compound	space group	system	theory	remark	result
hexagonal Cd-Ag compound CdAg (112̄0) surface	P6̄m2, #187	9.0 Å slab	GGA-PBEsol	doubtful	density of states within about 0.2 eV of the Fermi energy 0.334 states/eV per atom
monoclinic HfZr₂Ti₃N₆ (hafnium zirconium titanium nitride)	C2/m, #12	(100) face, 9.3 Å slab	r²SCAN	-	mean nearest-neighbour (NN) spacing 2.095 Å; slab thickness between the outermost nuclei 7.721 Å; shortest interatomic contact 1.990 Å